Computed values

crystal & symmetry & system & method & remark & result \\
\hline
the gas-phase dissociation Mg(EtCp)⁺ → Mg + EtCp⁺ & - & - & ωB97M-V//ωB97X-D3(BJ) & not checked against measurements; unsure, as CCSD(T) disagrees; a ground state's spin is unsure & dissociation energy at 0 K 3.25 eV \\
otherwise H-covered 4H-SiC(000-1) with bilayer steps & - & reaction B(CH3)3(g) → B(CH3)2* + CH3* (dissociative adsorption) at two neighbouring atoms of a step's edge (bare Si and bare Si), 2.62 nm² cell & HSE06-D3(BJ)//r2SCAN+rVV10 & r2SCAN+rVV10 missed its lab check on barriers; a spin crossing wasn't calculated & activation barrier (from the adsorbed state) 0.23 eV; reverse barrier 1.62 eV \\
β-Si$_3$N$_4$ & - & point defect N$_{\mathrm{i}}$, net spin 0 μB at charge +1 and 1 μB at charge 0 & HISS & such values missed their lab check & vertical emission energy if radiative (electron capture at charge +1) 3.85 eV; vertical photoionization energy (electron release from charge 0) 6.20 eV; vertical emission energy if radiative (hole capture at charge 0) 0.42 eV; vertical photoionization energy (hole release from charge +1) 2.78 eV \\
O-site vacancy in amorphous quaternary In–Ga–Zn–O, In:Ga:Zn = 3:2:1 & - & - & DD-PBE0 & a learned potential made the glass; not checked against measurements & standard deviation over samples of the transition level (+2/0, between each charge's most stable site) 0.18 eV \\
reactant complex of the gas-phase ligand exchange Ru(Me-amd)2(CO)2 + BH3 → RuH(Me-amd)(CO)2 + BH2N(C(CH3)(NCH3))(CH3) & - & singlet; Me-amd: N,N'-dimethylacetamidinate & ωB97X-D3(BJ) & - & B-N distance (bond that the reaction forms) 1.64 Å; B-N Mayer bond order (bond that the reaction forms) 0.67 \\
bare, unpassivated (101) surface of the anatase polymorph of TiO$_2$ & - & Cl atom (in ClMoO2; bonded to Mo, and to Ti of the surface) of the adsorbed product of the step MoO2Cl2 → MoO2Cl* + Cl*, coverage 0.86 per nm² & PBEsol ΔSCF on r2SCAN+rVV10 geometries & its lab check passed, but had no case like this; the product may have lower forms & core-level Cl 2p3/2 binding energy (from the vacuum level of the adsorbate-free surface, calibrated to one measured line) 205.10 eV \\
SiH$_3$⁻ + Co(CO)$_4$ fragmentation channel in DEA to gaseous Co(SiH$_3$)(CO)$_4$ & - & - & B2GP-PLYP-D3(BJ)//ωB97X-D3(BJ) & not checked against measurements; the double hybrid and the other functionals disagree; spin-contaminated & thermochemical threshold energy at 0 K 3.18 eV \\
gas-phase dissociative electron attachment e⁻ + SnMe2(vinyl) → SnMe(vinyl)⁻ + CH3 & - & - & PBE0-D3(BJ)//ωB97X-D3(BJ) & not checked against measurements & thermochemical threshold energy at 0 K 0.68 eV \\
Si & Fd$\bar{3}$m & ordered alloy with Pb on 1 of 16 Si sites, neutral Si15Pb cell of symmetry F-43m, in tension along [111], other stresses relaxed & r2SCAN & - & strain energy (at 1% tensile strain) 1.1 meV/atom; strain energy (at 2.5% tensile strain) 7.0 meV/atom; strain energy (at 5% tensile strain) 27.2 meV/atom; strain energy (at 7.5% tensile strain) 59.2 meV/atom; strain energy (at 10% tensile strain) 101.3 meV/atom; strain energy (at 12.5% tensile strain) 151.3 meV/atom \\
Al,Ta-codoped polar orthorhombic ZrO$_2$ (Pca2₁) with 12.5% Al and 12.5% Ta on the cation sites & - & stress-free, one quasi-random Zr24Al4Ta4O64 cell, uniform polarization reversal with the polar and spacer layers swapping roles & r2SCAN & not checked against measurements & switching barrier 9.2 meV per formula unit; energy of the reversed state relative to the start, with the dopants left in place 1.6 meV per formula unit; spontaneous polarization (half the charge switched along c) 32.1 μC/cm² \\
substrate-free 1L-InSe with one adsorbed Cl atom & - & - & r2SCAN+rVV10 & not checked against measurements & formation energy when neutral (from Cl2 gas) -0.10 eV \\
C & Fd$\bar{3}$m & point defect N$_{\mathrm{i}}$, charge +1, no free-carrier scattering & PBEsol (partly with r2SCAN force constants) + T-matrix and Boltzmann transport & the same calculation in r2SCAN missed its lab check on dopants that give free carriers; from a small supercell, whose images affect the defect strongly; the force constants are rough & threshold defect concentration (lowering the lattice thermal conductivity at 300 K by 10%) 1.9e+18 cm⁻³; threshold defect concentration (lowering the lattice thermal conductivity at 300 K by 50%) 2.6e+19 cm⁻³ \\
clean wurtzite ZnO(10$\bar{1}$0) surface & - & reaction Zn* + B(CH3)3(g) → [1 B in Zn's place, with 1 CH3 adsorbed]* + Zn(CH3)2(g) at a top Zn atom (originally bonded to 3 O), 1.34 nm² cell & ωB97M-V//r2SCAN+rVV10 & not checked against measurements & reaction energy of the conversion -0.97 eV \\
an As dangling bond (backed by one As, one Ga and one In) near the interface of Al2O3 on As-terminated In0.5Ga0.5As(001) & - & 1.3 Å into the In0.5Ga0.5As from interface 1, the upper As-terminated (001) face of In0.5Ga0.5As against Al2O3, total charge 0, reaction: As• + H2O → As-OH + H & HSE06 & one path at one site in one model; the released atom ends up bonded, not free; an end point may not be fully relaxed; may include a change elsewhere in the stack; the path dips below its start; not checked against measurements & reaction energy (final less initial state) 1.24 eV \\
Pbcn HfO$_2$ (111) slab in vacuum (3 cation layers) & - & indexed on a 4.9 × 5.7 × 5.2 Å cell, bare & HSE06 on r2SCAN+rVV10 geometries & not checked against measurements; it may have no barrier to the lower form; only metastable; the k-mesh can miss a band edge & electron affinity (from the bulk band edge, mean of both faces) 2.09 eV \\
layered hexagonal (held flat) AlN with Be on 4.17% of the cation sites and Hf on 4.17% of the cation sites & - & stress-free, one quasi-random Al44Be2Hf2N48 cell & r2SCAN+rVV10 & - & effective coordination number of N 4.6; mean bond length of N 1.946 Å \\
bare Ru(0001) & - & C atom (in CH3Al; bonded to 3 H and Al) of reacted AlMe2Cl (split into CH3Al (on Ru), CH3 (on Ru) and Cl (on Ru)), coverage 0.99 per nm² & PBEsol ΔSCF on r2SCAN+rVV10 geometries & not checked against measurements; other products may be lower & core-level C 1s binding-energy shift (relative to C bonded to 3 H and Al in gaseous AlMe2Cl, after adding the adsorbate-free surface's work function) -1.31 eV \\
Mn substituting for Si at the coincidence interface of Si-terminated CoSi2(111) with β-Si3N4(0001) & - & one solute atom per 0.49 nm², matched at 4:1 surface cells, rotated by 0°, Si3N4 strained by -1.2% and -1.2% & RPBE & not checked against measurements; an idealized interface, with no sites tried inside the Si3N4 & segregation energy from a substitutional site in bulk CoSi2 (negative if bound) (most stable site) -0.19 eV \\
InGaZnO$_4$ & P2/m & Al$_{\mathrm{Zn}}$-V$_{\mathrm{In}}$ associate, Ga and Zn ordered in rows, charge -2, on the In site with 6 O at 2.15 to 2.21 Å & r2SCAN & such values missed their lab check, which had only other elements & initial-state In 3d binding-energy shift from the perfect crystal (one atom 2.8 Å from the defect's centre) -0.85 eV; initial-state In 3d binding-energy shift from the perfect crystal (mean over 2 atoms 3.6 Å from the defect's centre) -0.84 eV; initial-state In 3d binding-energy shift from the perfect crystal (mean over 2 atoms 4.4 Å from the defect's centre) -0.97 eV \\
indium zinc oxide (amorphous, 1 In per 5 Zn) & - & O atom (of a hydroxyl; neighbours Zn at 2.00 Å (which has 4 O), Zn at 2.07 Å (4 O), In at 2.22 Å (5 O); H at 0.983 Å; 0.98 Å from the defect) at an O vacancy holding two H (charge +2; as one H on metal and a hydroxyl; the missing O was bonded to 1 In and 3 Zn; nearest metals Zn at 1.9 Å, Zn at 2.2 Å, In at 2.3 Å, Zn at 2.8 Å and Zn at 3.1 Å) & HSE06 on r2SCAN geometries & such values missed their lab check; a learned potential made the glass & quadrupole coupling C_Q of ¹⁷O -4.70 MHz; field-gradient asymmetry η 0.49 \\
SiH2Br adsorbed on Si-terminated ZrSi2(021) (axes c < a < b) & - & - & rev-vdW-DF2 & - & net Bader charge on the adsorbate -0.29 e; work function change on adsorption (one adsorbate per 0.92 nm²) -0.06 eV; highest harmonic wavenumber of the adsorbate 2163 cm-1 \\
supported W_3 cluster on bare α-MoO$_3$(010) & - & lowest form found, unreacted with the surface & r2SCAN+rVV10 & this method missed its lab check; an atom lies within the surface; may include a change of the surface itself; rests on an intact structure that is metastable against reacting with the surface & binding energy per atom against isolated adatoms (positive if bound) -0.35 eV; energy to detach one atom as an isolated adatom -0.47 eV \\
nitrogen substituting for oxygen in amorphous In$_2$O$_3$ & - & at an O site originally bonded to In at 2.09 Å, In at 2.10 Å, In at 2.17 Å & HSE06 (relaxed in HSE06) & a learned potential made the glass; not checked against measurements, and a related check on crystals missed; one site in one model & transition level below conduction band (+1/0) 1.08 eV; transition level below conduction band (0/-1) -0.28 eV; transition level above valence band (+1/-1) 1.61 eV; transition level above valence band (+1/0) 0.94 eV; transition level above valence band (0/-1) 2.29 eV \\
the gas-phase oxygen transfer Ni(PF3)3 + N2O → NiO(PF3)3 + N2 & - & - & ωB97X-D3(BJ) & - & Hirshfeld charge on the Ni in the first reactant -0.19 e; N-O distance (reacting bond in the second reactant) 1.18 Å; N-O Mayer bond order (reacting bond in the second reactant) 1.74; Hirshfeld charge on the N at the reaction site in the second reactant 0.22 e \\